Formula; Symmetry; Case; Functional; Remark; Result
TiMoRu3Co3; P-4m2, tetragonal; -; LDA; -; density of states N(E) averaged over approximately EF ± 0.2 eV 1.059 states/eV per atom
VMoSi2C4; P3m1, trigonal; -; PET-OMat-S (machine-learned potential); without LO-TO splitting; highest phonon wavenumber at q = 0 (without LO–TO splitting) 796 cm-1
CuAuSb4; Fdd2; -; PBEsol; -; "density of states N(E) averaged over approximately EF ± 0.4 eV 0.428 states/eV per atom; G_Hill 20.56 GPa; VRH Young's modulus 56.83 GPa; frequency of the highest optical mode at Γ in the computed cell 189.3 cm-1; energy of mixing ΔE_mix (reference states: CuSb2 and AuSb2, both in space group Pnnm) -1.658 meV/atom; isotropic Poisson ratio (VRH) 0.382"
IrGe2; Pnnm, orthorhombic; -; AM05; -; calculated energy band gap 0.00 eV
V4Co4Si3Ge; P-43m, cubic; -; r2SCAN; -; ΔEf -0.50 eV per atom
TiIrSi2; Pmc21, orthorhombic; -; MS2; -; ΔEf -0.40 eV per atom
KBrCl2; R-3m, rhombohedral; applied [1-100]–[0001] shear of +4.5%; HSE06; -; "calculated direct band gap 4.002 eV; strain energy per atom 0.132 meV/atom; shear stress component 0.024 GPa"
Co8N; Fm-3m, cubic; -; optB86b-vdW; -; "density of states N(E) averaged over approximately EF ± 0.2 eV 1.179 states/eV per atom; spin polarization near the Fermi level -53.34 %; highest spin moment of any atom 1.872 μB"
Nb5Cu; P4/mmm, tetragonal; -; HSE06; -; density of states N(E) averaged over approximately EF ± 0.2 eV 0.834 states/eV per atom
HfCuSn; F-43m, cubic; fixed HfIrSn cell; PBEsol; -; room-temperature resistivity 30.2 μΩ-cm
Mo3SSe4Te; Cm, monoclinic; -; HSE06+D3(BJ); -; calculated energy band gap 1.34 eV
InBN2; P-4m2; -; PBEsol on HSE06 bands + spin-orbit coupling; -; "in-plane (ab) hole mobility at 300 K 83.20 cm² V⁻¹ s⁻¹; μh (∥ c, 300 K) 76.34 cm² V⁻¹ s⁻¹; hole mobility along the stress direction at 300 K 76.34 cm² V⁻¹ s⁻¹; average hole mobility perpendicular to the stress at 300 K 83.20 cm² V⁻¹ s⁻¹"
Cd3GeI8; R-3m; +1% biaxial strain in the (0001) plane; HISS; -; calculated direct band gap 3.501 eV
GaAl6As5Bi2; R3m, rhombohedral; -; SCAN+rVV10; -; calculated energy band gap 0.00 eV
CdHg3ZnTe5; R3m; -; PBEsol; -; ΔEf -0.23 eV per atom
Ga4AlBAs6; P3m1, trigonal; -; PET-MAD-S 1.6 (machine-learned potential); -; volume 21.2 A^3/atom